r2SCAN predicts that Sn substituting for Bi in Pd3Bi2MnO8 (space group P-1) (1 in 4) has a ΔE_sub of 0.10 eV.